Calculated properties

BEEF-vdW on rev-vdW-DF2 geometries run on bare Cu(111) surface, ordered monolayer of the carboxylic acid C3H6O2 (R-COOH → RCOO* + ½ H2, R = ethyl), Γ = 5.21 molecules nm⁻², 2/cell (remark: not checked against measurements) finished: SAM formation energy per molecule vs the unfunctionalized surface and gas-phase precursor (negative if exothermic) = -0.41 eV, work function of the bare surface = 4.99 eV